Calculated properties

[HSE06 hybrid DFT] A15 V3Ir, under biaxial strain of +2.4% in the (111) plane: density of states within about 0.2 eV of the Fermi energy = 0.363 states/eV per atom, strain energy per atom = 21.23 meV per atom, mean in-plane stress σ_∥ (positive = tensile) = 10.26 GPa
[DFT (PBEsol)] Zr6CSb (R-3): density of states within about 0.2 eV of the Fermi energy = 0.776 states/eV per atom, shear modulus (VRH average) = 51.10 GPa, VRH-averaged elastic modulus E = 132.9 GPa, C11 = 178.7 GPa, C12 = 65.85 GPa, C13 = 79.12 GPa
[r2SCAN meta-GGA] CaZnGa2Si (Imm2): density of states within about 0.2 eV of the Fermi energy = 0.190 states/eV per atom, ħω_p (directional average) = 4.699 eV, directionally averaged resistivity–mean free path product = 21.65 10⁻¹⁶ Ω m²
[AM05] ZrNbAs (I4/mmm), under biaxial strain of -1.6% in the (001) plane: density of states within about 0.2 eV of the Fermi energy = 0.541 states/eV per atom
[rVV10] SnSTe (R-3m), on the lattice of TiSTe: density of states within about 0.2 eV of the Fermi energy = 0.404 states/eV per atom
[DFT-LDA] V2Pd (Fd-3m): density of states within about 0.2 eV of the Fermi energy = 1.118 states/eV per atom
[r2SCAN+rVV10] CrRh2 (P6_3/mmc): density of states within about 0.2 eV of the Fermi energy = 0.749 states/eV per atom
[HISS+SOC] TaWIr6 (P-6m2): density of states within about 0.2 eV of the Fermi energy = 0.304 states/eV per atom
[DFT (PBEsol)] ScTiNi4 (F-43m): density of states within about 0.2 eV of the Fermi energy = 0.913 states/eV per atom, shear modulus (VRH average) = 86.39 GPa, VRH-averaged elastic modulus E = 223.5 GPa, C11 = 273.8 GPa, C12 = 133.6 GPa, C44 = 99.34 GPa
[DFT-LDA] NbW3 (Immm): density of states within about 0.2 eV of the Fermi energy = 0.402 states/eV per atom, average electron speed at the Fermi level = 7.731 10⁵ m/s
[optB86b-vdW] NbFe5 (F-43m), pressure: 6 GPa: density of states within about 0.2 eV of the Fermi energy = 1.207 states/eV per atom, spin polarisation of the electronic states near the Fermi level = -41.24 %, highest spin moment of any atom = 2.595 μ_B
[r2SCAN+rVV10] PtIrGe2 (Pmc2_1): density of states within about 0.2 eV of the Fermi energy = 0.141 states/eV per atom